We ran PBEsol (partly with r2SCAN force constants) + T-matrix on aluminum substituting for zinc (Al_Zn) in zincite (ZnO) (defect charge of +1) (remark: not checked against measurements; the defect's scattering is probably a little low; a weak resonance can come from the cell's size) and found that its frequency of resonant phonon scattering is 5.1 THz. When an arsenic interstitial defect (As_i) in 2H-AlN (defect charge of -1) is calculated with PBEsol (partly with r2SCAN force constants) + T-matrix (remark: not checked against measurements; the defect's scattering is probably a little low; a weak resonance can come from the cell's size; rough, as an atom is too loosely held to be harmonic), the frequency of resonant phonon scattering is 1.8 THz. When silver substituting for silicon (Ag_Si) in 4H-SiC (4H phase, Si h-site, charge q = 0, 3 unpaired spins) is calculated with r2SCAN + T-matrix (remark: not checked against measurements; leaves out scattering by the defect's spin or reorientation), the frequency of resonant phonon scattering is 3.7 THz. We ran r2SCAN + T-matrix on germanium substituting for boron (Ge_B) in c-BAs (defect charge of +1) (remark: not checked against measurements) and found that its frequency of resonant phonon scattering is 3.8 THz. We ran PBEsol (partly with r2SCAN force constants) + T-matrix on phosphorus substituting for nitrogen (P_N) in c-BN (neutral charge state) (remark: not checked against measurements) and found that its frequency of resonant phonon scattering is 12 THz. When a tin substitutional (Sn_C) in diamond (C) (neutral charge state) is calculated with PBEsol (partly with r2SCAN force constants) + T-matrix (remark: not checked against measurements; from a small supercell, whose images affect the defect strongly), the frequency of resonant phonon scattering is 6.2 THz. We ran HSE06 (partly with r2SCAN force constants) + T-matrix on interstitial Si in zinc-blende InP (space group F-43m) (charge +2) (remark: not checked against measurements; the defect's scattering is probably a little low; a weak resonance can come from the cell's size) and found that its frequency of resonant phonon scattering is 3.1 THz. We ran PBEsol (partly with r2SCAN force constants) + T-matrix on Br on O's site in alpha-Al2O3 (space group R-3c) (charge +1) (remark: not checked against measurements; the defect's scattering is probably a little low; a weak resonance can come from the cell's size) and found that its frequency of resonant phonon scattering is 3.7 THz. When fluorine substituting for phosphorus (F_P) in zinc-blende BP (space group F-43m) (spin-1/2 defect with net charge +1, F in an off-center position) is calculated with HSE06 (partly with r2SCAN force constants) + T-matrix (remark: not checked against measurements; leaves out scattering by the defect's spin or reorientation; from a small supercell, whose images affect the defect strongly), the frequency of resonant phonon scattering is 4.1 THz. We ran HSE06 (partly with r2SCAN force constants) + T-matrix on magnesium substituting for indium (Mg_In) in wurtzite InN (defect charge of -1) (remark: not checked against measurements; the defect's scattering is probably a little low; a weak resonance can come from the cell's size) and found that its frequency of resonant phonon scattering is 5.2 THz. We ran HSE06 (partly with r2SCAN force constants) + T-matrix on Co on Si's site in diamond cubic Si (space group Fd-3m) (charge +1) (remark: not checked against measurements; from a small supercell, whose images affect the defect strongly) and found that its frequency of resonant phonon scattering is 3.0 THz. When a fluorine interstitial defect (F_i) in zinc-blende InAs (defect charge of -1) is calculated with r2SCAN + T-matrix (remark: not checked against measurements; the defect's scattering is probably a little low; a weak resonance can come from the cell's size; the host's gap nearly or wholly closes in this functional), the frequency of resonant phonon scattering is 2.5 THz. When boron substituting for silicon (B_Si) in zinc-blende Ge0.5Si0.5 (ordered structure, -1 charge state) is calculated with PBEsol (partly with r2SCAN force constants) + T-matrix (remark: not checked against measurements; the real, disordered material conducts heat much less well), the frequency of resonant phonon scattering is 4.4 THz. When arsenic substituting for oxygen (As_O) in MgO (space group Fm-3m) (uncharged, spin magnetic moment 1 μB) is calculated with PBEsol (partly with r2SCAN force constants) + T-matrix (remark: not checked against measurements; leaves out scattering by the defect's spin or reorientation; sensitive to a small gap between the defect's levels), the frequency of resonant phonon scattering is 4.3 THz. We ran HSE06 (partly with r2SCAN force constants) + T-matrix on indium substituting for aluminum (In_Al) in cubic AlP (neutral charge state) (remark: not checked against measurements) and found that its frequency of resonant phonon scattering is 2.4 THz. When O on Ge's site in diamond-cubic Ge (space group Fd-3m) (charge -2, O relaxed off the site, like an interstitial beside a vacancy) is calculated with r2SCAN + T-matrix (remark: not checked against measurements; rough, as its electronic state depends on the k-points; rough, as an atom is too loosely held to be harmonic; sensitive to a small gap between the defect's levels), the frequency of resonant phonon scattering is 1.1 THz. We ran PBEsol (partly with r2SCAN force constants) + T-matrix on calcium substituting for gallium (Ca_Ga) in cubic GaAs (defect charge of -1) (remark: not checked against measurements; the defect's scattering is probably a little low; a weak resonance can come from the cell's size; from a small supercell, whose images affect the defect strongly) and found that its frequency of resonant phonon scattering is 1.1 THz. When S on N's site in wurtzite GaN (space group P63mc) (charge +1) is calculated with PBEsol (partly with r2SCAN force constants) + T-matrix (remark: not checked against measurements; the defect's scattering is probably a little low; a weak resonance can come from the cell's size), the frequency of resonant phonon scattering is 3.7 THz. We ran r2SCAN + T-matrix on iron substituting for aluminum (Fe_Al) in zinc-blende AlAs (space group F-43m) (-1 charge state with 4 unpaired e⁻) (remark: not checked against measurements; the defect's scattering is probably a little low; a weak resonance can come from the cell's size; leaves out scattering by the defect's spin or reorientation) and found that its frequency of resonant phonon scattering is 2.2 THz. When an iron interstitial defect (Fe_i) in beta-Si3N4 (+1 charge state with 3 unpaired e⁻) is calculated with PBEsol (partly with r2SCAN force constants) + T-matrix (remark: not checked against measurements; the defect's scattering is probably a little low; a weak resonance can come from the cell's size; leaves out scattering by the defect's spin or reorientation; this method makes the pure crystal's conductivity far too high), the frequency of resonant phonon scattering is 3.6 THz.